Simulation summary

K2MgZnF6 (Fm-3m) by DFT (r2SCAN) (remark: doubtful: it includes the strain energy of another functional's geometry) → energy of mixing ΔE_mix (reference states: KMgF3 and KZnF3, both in space group Pm-3m) 1.519 meV per atom